DFT results

compound  space group  system  method  result
ScZr2In  I4/mmm  face: (1 1 2)  r2SCAN  surface energy of the most stable (112) termination 1.28 J/m2; Φ_(112) (most stable termination) 3.84 eV
Dy2SnSe  I41/amd  face: (1 1 2)  r2SCAN  surface energy of the most stable (112) termination 1.08 J/m2